First-principles data

Formula & Symmetry & System & Theory & Remark & Result \\
\hline
β-Ni$_{3}$Sb & No. 225 & r2SCAN-relaxed structure & HSE06 + Boltzmann transport with a constant relaxation time & the same calculation in r2SCAN missed its lab check on Hall coefficients for a constant mean free path; the lattice has imaginary phonons at 295 K in one or more functionals & initial slope dρ_H/dB of the ordinary Hall resistivity at 295 K (negative if electron-like) 0.176 ×10⁻¹⁰ m³/C \\
the reaction CH3NCH* → CH3N* + CH* on Si-terminated NbSi2(10-12) & - & - & rev-vdW-DF2 & - & d$_{TS}$(C-N), breaking bond 2.11 Å; ν$_{imag}$ of the transition state (magnitude, slab frozen) 456 cm^-1; Q$_{ads}$^TS (Bader, net) -2.04 e; ΔZPE‡ (forward) -0.09 eV \\
breaking of the germanium-germanium bond in Ge(OH)$_{3}$-GeH$_{3}$ (a molecular model of germanium) by liquid water & - & 3 additional explicit water molecules, pure water, associative mechanism & r2SCAN-D4/SMD//B3LYP-D4 & this method missed its lab check & ΔG of the reactant complex vs. separated reactants (25 °C) 9.8 kJ/mol; Gibbs free energy of the first intermediate (adduct) relative to the separated reactants at 25 °C 71.8 kJ/mol; free energy of the second transition state (Ge–Ge bond breaking) with respect to the isolated reactants at 25 °C 143.3 kJ/mol; ΔG of the second intermediate vs. separated reactants (bond broken, new group bound to the center, 25 °C) 139.3 kJ/mol; Gibbs free energy of TS3 (2 H transfers) relative to the separated reactants at 25 °C 133.3 kJ/mol; product-complex free energy at 25 °C, referenced to the free reactants 16.0 kJ/mol \\
Al(CH$_{3}$)$_{2}$Cl$_{2}$(ads) → Al(CH$_{3}$)$_{2}$Cl(ads) + Cl(ads) on CoAl(110) with mixed Al/Co termination & - & - & harmonic transition-state theory on rev-vdW-DF2 & this method missed its lab check on barriers; a bond is so stretched that an adsorbate may be little more than its pieces; a pose with a barely broken bond is lower & decadic logarithm of the forward rate coefficient in s⁻¹ at 200 °C 10.4; decadic logarithm of the forward rate coefficient in s⁻¹ at 300 °C 10.8; decadic logarithm of the forward rate coefficient in s⁻¹ at 400 °C 11.2 \\
SiO adsorbed on Si-terminated tetragonal MoSi2(112) precovered with 14.5 O per nm² & - & 1.24 nm² cell & optB88-vdW//rev-vdW-DF2 & the same calculation in rev-vdW-DF2 missed its lab check on clean surfaces; the surface itself rearranges; the layer rearranges into a higher form than its reference, and a lower one may exist; the layer has a lower arrangement that the search missed; may include a further rebuilding of the surface & ΔE$_{ads}$ (negative for stable adsorption) -1.47 eV; ΔΔE_ads vs. clean surface (positive = weaker binding) 0.85 eV \\
InGaZnO$_{4}$ in a low-density amorphous state at 5.53 g/cm³ & - & In atom (neighbours O at 2.03, 2.10, 2.13 and 2.18 Å; H at 1.94 Å; nearest metal In at 3.21 Å; 1.94 Å from the defect) at an O vacancy holding one H (charge -1; as H on metal; the missing O was bonded to 3 In and 1 Zn; nearest metals In at 1.7 Å, Zn at 2.0 Å, In at 2.5 Å, In at 2.7 Å and In at 2.8 Å) & LAK ΔSCF on r2SCAN geometries & not checked against measurements; a learned potential made the glass; it may ionize in a larger cell; metals trap two of the electrons, and in HSE06 such forms are almost never as stable as charge +1; without the cell's charged background, about 0.2 eV higher per unit of positive charge & indium 3d core-level binding energy minus its mean value in the film without defects -0.22 eV \\
HfF4(100) with one added HfF4 unit & - & reaction Hf(hfac)4* → Hf(hfac)4(g) at the added Hf atom (originally bonded to 6 F), 1.52 nm² cell & RPBE//r2SCAN+rVV10 & not checked against measurements; crowded by its periodic images & energy to desorb the etch product -2.17 eV \\
gaseous HfCp2H2 & - & name: bis(cyclopentadienyl)dihydridohafnium & binary-encounter-Bethe (BEB) theory on Hartree-Fock orbitals with an ωB97M-V threshold & not checked against measurements; Hartree-Fock's electronic state may differ from DFT's & peak value of the total electron ionisation cross-section Q$_{ion}$ 26.3 Å²; electron energy at which the ionization cross section peaks 72 eV \\
pre-reaction complex of the gas-phase insertion SiH$_{4}$ + GeH$_{2}$ → GeH$_{3}$SiH$_{3}$ & - & calculated as a singlet & PW6B95-D3(BJ)//ωB97X-D3(BJ) & not checked against measurements & 298 K enthalpy referenced to the isolated reactants -39.4 kJ/mol \\
gas-phase Cl-loss channel [WCl$_{3}$]⁺ → [WCl$_{2}$]⁺ + Cl & - & - & ωB97M-V//ωB97X-D3(BJ) & not checked against measurements; a ground state's spin is unsure & dissociation energy (T = 0 K) 4.19 eV \\
CaHfO$_{3}$ with the perovskite structure & - & film orientation: (001), biaxial strain: -3%, space group: P21/m, axes: pseudocubic with a ≤ b, single domain, fixed strain, 0 K & PBEsol & not checked against measurements & isotropic average of the static dielectric tensor 29.0; static ε$_{r}$ perpendicular to the film surface 34.9; a-axis static dielectric constant 18.6; total (electronic + ionic) dielectric constant along b 33.5; static permittivity ε$_{c}$ 34.9 \\
CH$_{3}$CHCHC* → CH$_{2}$CHCHC* + H* on the Al-terminated RuAl(100) surface & - & - & rev-vdW-DF2 & the barrier may be too low, as DFT didn't follow the whole path & d$_{TS}$(C-H), breaking bond 1.98 Å; ν$_{imag}$ of the transition state (magnitude, slab frozen) 335 cm^-1; Q$_{ads}$^TS (Bader, net) -2.27 e; ΔZPE‡ (forward) -0.16 eV \\
Si(110)/SiO$_{2}$ interface & - & Si dangling bond (backed by three Si, a centre of the Pb family) near the interface, 0.9 Å into the Si from interface 1, total charge 0, reaction: Si• + HCl → Si-Cl + H & HSE06 & one path at one site in one model; the released atom ends up bonded, not free; not checked against measurements & activation energy of the forward reaction 0.27 eV; E$_{a}$,rev 1.23 eV; ΔE = E$_{final}$ − E$_{initial}$ -0.97 eV \\
3C-SiC (F-43m) at a substitutional As doping level of 7.6×10²⁰/cm³ (1.56% of Si sites) & - & periodic charge-neutral doping, pristine r2SCAN lattice constants, SOC not included & HSE06 on r2SCAN geometries & this method missed its lab check & rigid-band electron optical effective mass of the undoped host at equal carrier density 0.335 m₀; unscreened ħω_p (undoped host, rigid bands, same electron concentration) 1.76 eV \\
cubic diamond (carbon) & - & substitutional Y (YC), most stable configuration of each charge state & HSE06 & - & thermodynamic transition level ε(0/-1) relative to the valence band maximum at a hydrostatic volumetric strain of -1.5% 2.397 eV; thermodynamic transition level ε(0/-1) relative to the valence band maximum at a hydrostatic volumetric strain of +1.5% 2.359 eV; thermodynamic transition level 0/-1 above the valence band edge for -2% biaxial strain on (001), in the most stable defect orientation 2.312 eV; thermodynamic transition level 0/-1 above the valence band edge for +2% biaxial strain on (001), in the most stable defect orientation 2.121 eV; thermodynamic transition level (0/-1) relative to the valence band maximum, uniaxial stress along [110] giving -1% strain, energetically preferred orientation 2.466 eV; thermodynamic transition level (0/-1) relative to the valence band maximum, uniaxial stress along [110] giving +1% strain, energetically preferred orientation 2.445 eV \\
a-SiO$_{2}$ with a surface OH coverage of 4.1 per nm² & - & reaction Mo(CO)6 → Mo(CO)5* + CO at a full inhibitor layer of CF3COOH (bound by CF3COOH + OH* → C2O2F3* + H2O; 3.4 per nm²), cell footprint 1.45 nm² & ωB97M-V//r2SCAN+rVV10 & not checked against measurements; an unconfirmed saddle; one patch of a glass that a learned potential made; the slab has a lower form & energy of the transition state with respect to the separated reactants 0.89 eV; reaction barrier from the adsorbed state 1.51 eV; change in transition-state energy on inhibition, inhibited minus uninhibited, most favourable site on each surface 0.67 eV \\
gaseous NbS2 & - & name: niobium disulfide & ωB97X-D3(BJ) & - & zero-point vibrational energy (ZPVE) 0.084 eV \\
orthorhombic nickel monosilicide & No. 62 & substrate-free layer, 0.67 nm thick, parallel to the (010) plane, slab of 4 atomic layers, ordered H adlayer (3.5 atoms/nm²) on the top surface, 300 K, transport along [100] & PBEsol on rescaled r2SCAN geometries & not checked against measurements & ballistic conductance divided by width (G$_{b}$/W) 4.32 G₀/nm; ballistic conductance per unit cross-sectional area 0.502 ×10¹⁵ S/m²; area-normalized ballistic conductance relative to bulk 0.768; ratio of electrical conductivity to that of the bulk for a common constant relaxation time 0.477; ballistic conductance normalized to the clean-film value in the same crystallographic direction 0.729 \\
Cu$_{2}$O(100) with 5.6 bridging OH per 100 Å² (model for the native oxide on copper) & - & reaction Si(nPr)(OMe)3 → Si(nPr)(OMe)2* + OMe* (Si(nPr)(OMe)3 = trimethoxy(propyl)silane), 1.43 nm² surface unit cell, gas-phase pressure of 10 Pa & transition-state theory on rev-vdW-DF2//r2SCAN+rVV10 & this method missed its lab check on sticking probabilities; a lower path may exist; with estimated vibrations & log10 of the first-order rate constant for reaction of the adsorbed species, in s⁻¹, at 250 °C -0.5 \\
monoclinic hafnium dioxide & No. 14 & Mo interstitial (Mo$_{\mathrm{i}}$), total magnetic moment 2 μB for q = +4 and 1 μB for q = +3 & r2SCAN & the spin is unsure; an unsure charge correction; the host also self-traps holes; such barriers missed their lab check, and real ones can be far lower & classical hole capture barrier at charge +3 from the configuration coordinate diagram 0.09 eV; Marcus activation energy for hole capture by the defect in charge state +3 0.08 eV \\
Si(100)-(2×1):H with one H per dimer Si & - & ordered monolayer of the alkene C13H24 (Si-H* + R-CH=CH2 → Si-CH2CH2R*, R = undec-10-enyl), molecular coverage 3.38 nm⁻², 2 per periodic cell & rev-vdW-DF2 & this kind of calculation missed its lab check; such changes were mostly too negative & ΔWF upon coating (vacuum-level offset, band bending not included) -0.54 eV \\
tetragonal dimolybdenum nitride & No. 141 & randomly distributed substitutional O on N sites, c = 12.0/100 per lattice site, or 36% relative to N sites only & r2SCAN on PBEsol geometries & the perfect host distorts too; even the perfect host changes shape in PBEsol, so it may not keep this structure; a cell changed shape, which a film might not allow & N(E$_{F}$) 0.63 states/(eV atom) \\
cubic indium aluminum arsenide (In$_{3}$AlAs$_{4}$) & No. 215 & In-site Si (SiIn), alloy with an ordered atomic arrangement & r2SCAN+rVV10 with HSE06 band edges & this method missed its lab check & max. stable charge state q 1 e; lowest value of q among the stable charge states 0.00 e \\
TaOCl + Cl channel of gas-phase TaOCl$_{2}$ dissociation & - & - & PBE0-D3(BJ)//ωB97X-D3(BJ) & not checked against measurements; a ground state's spin is unsure; lacks the spin-orbit correction & ΔE$_{diss}$(0 K) 5.36 eV \\